Computed values

compound  system  method  remark  etch product desorption energy [eV]
F-terminated α-Al$_2$O$_3$(0001) (10.2 F/nm²)  reaction Al* + 3 F* → Al vacancy + AlF3(g) at a top Al atom (originally bonded to 3 F and 3 O), for a reconstructed variant of the surface, lateral cell area 1.37 nm²  rev-vdW-DF2//r2SCAN+rVV10  not checked against measurements; the starting site has a lower form; the surface has many rebuilt forms, and lower ones may exist  4.03
(100) surface of β-ZrF$_4$  reaction Zr(C2H5)2* + 2 F* → Zr vacancy + ZrF2(C2H5)2(g) at a top Zr atom (originally bonded to 6 F), in-plane supercell area: 1.54 nm2  HSE06-D3(BJ)//r2SCAN+rVV10  not checked against measurements  3.20
LaF3(0001)  reaction La(N2H4)* + 3 F* → La vacancy + LaF3(N2H4)(g) at a top La atom (originally bonded to 9 F), 1.33 nm² cell  ωB97M-V//r2SCAN+rVV10  not checked against measurements  6.47
surface-fluorinated β-Ga$_2$O$_3$(010), 11.6 F nm⁻²  reaction Ga(acnac)2* + F* → Ga vacancy + GaF(acnac)2(g) (acnac = 4-iminopent-2-en-2-olate) at a top Ga atom (originally bonded to 3 F and 2 O), in-plane supercell area: 1.37 nm2  ωB97M-V//r2SCAN+rVV10  not checked against measurements; a state may be metastable; the surface is metastable, as it has a lower form  5.56
clean In$_2$O$_3$(111) surface of the bixbyite phase  reaction InCl3(NH3)2* + 3 H* (on O) → In vacancy holding 3 H + InCl3(NH3)2(g) at a top In atom (originally bonded to 5 O), in-plane supercell area: 1.78 nm2  r2SCAN+rVV10  not checked against measurements  3.31
(001) CuCl$_2$ surface  reaction Cu* + 2 Cl* → Cu vacancy + CuCl2(g) at a top Cu atom (originally bonded to 4 Cl), in-plane supercell area: 1.67 nm2  RPBE//r2SCAN+rVV10  not checked against measurements; a lower magnetic state may exist; its electronic state is in doubt  1.26
m-HfO$_2$(-111) fluorinated to 18.3 F per nm²  reaction Hf(py)* + 4 F* → Hf vacancy + HfF4(py)(g) (py = pyridine) at a top Hf atom (originally bonded to already come out onto the surface, 6.3 Å from its site, and has 6 F), for a reconstructed variant of the surface, lateral cell area 1.31 nm²  ωB97M-V//r2SCAN+rVV10  not checked against measurements; the surface has many rebuilt forms, and lower ones may exist; the surface is metastable, as it has a lower form  3.56
HfF4(100)  reaction Hf(tfac)* + 3 F* → Hf vacancy + HfF3(tfac)(g) (tfac = trifluoroacetylacetonate) at a top Hf atom (originally bonded to 6 F), 1.52 nm² cell  rev-vdW-DF2//r2SCAN+rVV10  not checked against measurements  3.33
(100) LiF surface  reaction Li(Me2amd)* → Li vacancy + Li(Me2amd)(g) (Me2amd = N,N'-dimethylacetamidinate) at a top Li atom (originally bonded to 5 F), in-plane supercell area: 1.18 nm2  ωB97M-V//r2SCAN+rVV10  not checked against measurements  2.38
amorphous-state GaF$_3$  reaction Ga(CH3)* + 2 F* → Ga vacancy + GaF2(CH3)(g) at a top Ga atom (originally bonded to 5 F), in-plane supercell area: 1.39 nm2  HSE06-D3(BJ)//r2SCAN+rVV10  not checked against measurements; one site of one small amorphous model  2.95
MgCl2(10-14)  reaction Mg(NH3)* + 2 Cl* → Mg vacancy + MgCl2(NH3)(g) at a top Mg atom (originally bonded to 5 Cl), 1.56 nm² cell  RPBE//r2SCAN+rVV10  not checked against measurements  1.66
AgCl(100)  reaction Ag(CF3COO)* → Ag vacancy + Ag(CF3COO)(g) at a top Ag atom (originally bonded to 4 Cl), 1.81 nm² cell  RPBE//r2SCAN+rVV10  not checked against measurements; the whole slab distorted, so it may not be the real surface  0.36
amorphous-state ZrF$_4$  reaction Zr(CH3)* + 3 F* → Zr vacancy + ZrF3(CH3)(g) at a top Zr atom (originally bonded to 6 F), in-plane supercell area: 1.39 nm2  RPBE//r2SCAN+rVV10  not checked against measurements; one site of one small amorphous model  1.31
α-AlF3(11-20)  reaction Al(Me2amd)2* + F* → Al vacancy + AlF(Me2amd)2(g) (Me2amd = N,N'-dimethylacetamidinate) at a top Al atom (originally bonded to 5 F), 1.39 nm² cell  rev-vdW-DF2//r2SCAN+rVV10  not checked against measurements  4.84
δ-ZnCl2(100)  reaction Zn(PMe3)2* + 2 Cl* → Zn vacancy + ZnCl2(PMe3)2(g) at a top Zn atom (originally bonded to 4 Cl), 1.82 nm² cell  RPBE//r2SCAN+rVV10  not checked against measurements; a state may be metastable  -0.19
NiCl2(10-14) with one added NiCl2 unit  reaction Ni(PEt3)* + 2 Cl* → NiCl2(PEt3)(g) at the added Ni atom (originally bonded to 4 Cl), 1.44 nm² cell  RPBE//r2SCAN+rVV10  not checked against measurements; a structure isn't fully relaxed; another spin state is close in energy  0.02
(10-14) CoCl$_2$ surface  reaction Co(C2H5)* + Cl* → Co vacancy + CoCl(C2H5)(g) at a top Co atom (originally bonded to 5 Cl), in-plane supercell area: 1.49 nm2  HSE06-D3(BJ)//r2SCAN+rVV10  not checked against measurements; another spin state is close in energy; its electronic state is in doubt  1.73
InF3(01-12)  reaction InBr2* + F* → In vacancy + InFBr2(g) at a top In atom (originally bonded to 6 F), 1.17 nm² cell  RPBE//r2SCAN+rVV10  not checked against measurements; a state may be metastable  1.97
surface-fluorinated wurtzite ZnO(10-10), θ(F) = 11.9 nm⁻²  reaction Zn(acac)* + F* → Zn vacancy + ZnF(acac)(g) at a top Zn atom (originally bonded to 4 F and 1 O), in-plane supercell area: 1.34 nm2  r2SCAN+rVV10  not checked against measurements; the surface is metastable, as it has a lower form  3.02
ScF3(100) at its sixfold site  reaction ScCl* + 2 F* → Sc vacancy + ScF2Cl(g) at a top Sc atom (originally bonded to 6 F), 1.62 nm² cell  RPBE//r2SCAN+rVV10  not checked against measurements; includes a rearrangement of the surface; the vacancy's form may be peculiar to r2SCAN+rVV10  4.01
adatom-bearing Rh(111)  reaction Rh(HCOO)3* → Rh(HCOO)3(g) at the added Rh atom (originally bonded to 3 Rh), in-plane supercell area: 1.55 nm2  rev-vdW-DF2//r2SCAN+rVV10  not checked against measurements; a state may be metastable; its electronic state is in doubt; r2SCAN+rVV10's magnetism here may be an artefact  3.19
MnCl2(10-14)  reaction Mn(PMe3)2* + 2 Cl* → Mn vacancy + MnCl2(PMe3)2(g) at a top Mn atom (originally bonded to 5 Cl), 1.58 nm² cell  ωB97M-V//r2SCAN+rVV10  not checked against measurements; a state may be metastable  2.79
(10-10) LaCl$_3$ surface  reaction La(acac)3* → La vacancy + La(acac)3(g) at a top La atom (originally bonded to 8 Cl), in-plane supercell area: 1.96 nm2  rev-vdW-DF2//r2SCAN+rVV10  not checked against measurements  3.88
adatom-bearing Ru(0001)  reaction Ru(CO)* → Ru(CO)(g) at the added Ru atom (originally bonded to 3 Ru), in-plane supercell area: 1.57 nm2  rev-vdW-DF2//r2SCAN+rVV10  not checked against measurements; its electronic state is in doubt  4.50
CdF2(111)  reaction Cd(CH3)2* → Cd vacancy + Cd(CH3)2(g) at a top Cd atom (originally bonded to 7 F), 1.50 nm² cell  ωB97M-V//r2SCAN+rVV10  not checked against measurements; a state may be metastable  1.00
clean (110) facet of rutile-structured SnO$_2$  reaction Sn(OCH3)4* + 4 H* (on O) → Sn vacancy holding 4 H + Sn(OCH3)4(g) at a top Sn atom (originally bonded to 5 O), in-plane supercell area: 1.29 nm2  ωB97M-V//r2SCAN+rVV10  not checked against measurements; a state may be metastable; sensitive to the slab's thickness  3.63
(110) MgF$_2$ surface  reaction Mg(NH3)2* + 2 F* → Mg vacancy + MgF2(NH3)2(g) at a top Mg atom (originally bonded to 5 F), in-plane supercell area: 1.58 nm2  ωB97M-V//r2SCAN+rVV10  not checked against measurements; a state may be metastable  5.21
adatom-bearing Co(0001)  reaction Co(acac)2* → Co(acac)2(g) at the added Co atom (originally bonded to 3 Co), in-plane supercell area: 1.31 nm2  rev-vdW-DF2//r2SCAN+rVV10  not checked against measurements; a state may be metastable; another spin state is close in energy; crowded by its periodic images  2.76
ZnF2(110)  reaction Zn(OCH3)* + F* → Zn vacancy + ZnF(OCH3)(g) at a top Zn atom (originally bonded to 5 F), 1.65 nm² cell  r2SCAN+rVV10  not checked against measurements  4.36
(111) CaF$_2$ surface  reaction Ca(hfac)2* → Ca vacancy + Ca(hfac)2(g) at a top Ca atom (originally bonded to 7 F), in-plane supercell area: 1.52 nm2  RPBE//r2SCAN+rVV10  not checked against measurements  1.20
adatom-bearing Mo(110)  reaction Mo(hfac)* → Mo(hfac)(g) at the added Mo atom (originally bonded to 4 Mo), in-plane supercell area: 1.75 nm2  RPBE//r2SCAN+rVV10  not checked against measurements; a state may be metastable  4.24
fluorinated monoclinic ZrO2(-111), with 18.0 F per nm²  reaction Zr(NH3)* + 4 F* → Zr vacancy + ZrF4(NH3)(g) at a top Zr atom (originally bonded to already come out onto the surface, 6.4 Å from its site, and has 6 F), in a rebuilt form of the surface, 1.33 nm² cell  r2SCAN+rVV10  not checked against measurements; includes a rearrangement of the surface; the surface has many rebuilt forms, and lower ones may exist; the surface is metastable, as it has a lower form  2.93